Computed values

Compound & Case & Theory & Remark & Result \\
\hline
Si$_2$H$_6$* → SiH$_3$SiH$_2$* + H* on Mo(321) precovered with 10.8 F/nm² & 1.11 nm² cell & harmonic transition-state theory on optB88-vdW//rev-vdW-DF2 & the same calculation in rev-vdW-DF2 missed its lab check on clean surfaces' barriers; an adsorbate has partly split; an adsorbed state may be short-lived; it may split as it lands; the saddle is mainly another motion than the bond's breaking & log10 of the forward rate constant in s⁻¹ (200 °C) 12.3; log10 of the forward rate constant in s⁻¹ (300 °C) 12.5; log10 of the forward rate constant in s⁻¹ (400 °C) 12.7 \\
CHCHCC(O)CH2CH2CC* → CCHCC(O)CH2CH2CC* + H* on Ir(100) & - & harmonic transition-state theory on r2SCAN+rVV10//rev-vdW-DF2 & the same calculation in rev-vdW-DF2 missed its lab check on barriers & log10 of the forward rate constant in s⁻¹ (200 °C) 0.5; log10 of the forward rate constant in s⁻¹ (300 °C) 2.8; log10 of the forward rate constant in s⁻¹ (400 °C) 4.4; log10 of the backward rate constant in s⁻¹ (300 °C, per site at unit coverages) 5.2 \\
surface reaction Al(CH$_3$)_ad → Al_ad + CH$_3$_ad on Rh(100) & - & harmonic transition-state theory on rev-vdW-DF2 & this method missed its lab check on barriers & log10 of the forward rate constant in s⁻¹ (200 °C) 5.8; log10 of the forward rate constant in s⁻¹ (300 °C) 6.9; log10 of the forward rate constant in s⁻¹ (400 °C) 7.6; log10 of the backward rate constant in s⁻¹ (300 °C, per site at unit coverages) 9.8 \\
H$_2$O* dissociating to OH* + H* on Ru(10-15) at 2.4 Me-amd/nm² & 1.69 nm² cell, Me-amd: N,N'-dimethylacetamidinate & harmonic transition-state theory on rev-vdW-DF2 & this method missed its lab check on clean surfaces' barriers & log10 of the forward rate constant in s⁻¹ (200 °C) 7.8; log10 of the forward rate constant in s⁻¹ (300 °C) 8.7; log10 of the forward rate constant in s⁻¹ (400 °C) 9.3; log10 of the backward rate constant in s⁻¹ (300 °C, per site at unit coverages) 2.0 \\
reaction Ni(iPr-dad)2* → Ni(iPr-dad)* + iPr-dad* on Ni/Si-terminated NiSi(111) precovered with 3.9 I per nm² & 1.54 nm² cell, iPr-dad: 1,4-diisopropyl-1,4-diazabutadiene & harmonic transition-state theory on RPBE//rev-vdW-DF2 & a lower path may have been missed; may be too fast, as any rise to the separated fragments isn't counted; the reactant is unbound in this method, so this means little & log10 of the forward rate constant in s⁻¹ (200 °C) 0.3; log10 of the forward rate constant in s⁻¹ (300 °C) 2.4; log10 of the forward rate constant in s⁻¹ (400 °C) 3.9 \\
reaction Cu(hfac)2* + H* → Cu(hfac)* + Hhfac* on Al-terminated θ-CuAl2(001) precovered with 10.9 H per nm² & 1.83 nm² cell, Hhfac: hexafluoroacetylacetone (enol), hfac: hexafluoroacetylacetonate & harmonic transition-state theory on r2SCAN+rVV10//rev-vdW-DF2 & the same calculation in rev-vdW-DF2 missed its lab check on clean surfaces' barriers; the surface itself rearranges; the layer rearranges into a higher form than its reference, and a lower one may exist; it may split as it lands; only an estimate, as no saddle converged; may be too fast, as any rise to the separated fragments isn't counted & log10 of the forward rate constant in s⁻¹ (200 °C, per site at unit coverages) 6.8; log10 of the forward rate constant in s⁻¹ (300 °C, per site at unit coverages) 7.9; log10 of the forward rate constant in s⁻¹ (400 °C, per site at unit coverages) 8.6 \\
the reaction Zr(CH3O)(MeCp)(CH3)* → Zr(CH3O)(MeCp)* + CH3* on Al-terminated D023-ZrAl3(110) & - & harmonic transition-state theory on rev-vdW-DF2 & this method missed its lab check on barriers & log10 of the forward rate constant in s⁻¹ (200 °C) 10.3; log10 of the forward rate constant in s⁻¹ (300 °C) 10.8; log10 of the forward rate constant in s⁻¹ (400 °C) 11.2; log10 of the backward rate constant in s⁻¹ (300 °C, per site at unit coverages) 7.2 \\
CH$_3$C(C)C(C)CH$_2$* → CH$_2$C(C)C(C)CH$_2$* + H* on Al/Ru-terminated RuAl(110) & - & harmonic transition-state theory on r2SCAN+rVV10//rev-vdW-DF2 & the same calculation in rev-vdW-DF2 missed its lab check on barriers; the slab's lower magnetic state isn't used & log10 of the forward rate constant in s⁻¹ (200 °C) 7.4; log10 of the forward rate constant in s⁻¹ (300 °C) 8.3; log10 of the forward rate constant in s⁻¹ (400 °C) 8.9; log10 of the backward rate constant in s⁻¹ (300 °C, per site at unit coverages) 5.1 \\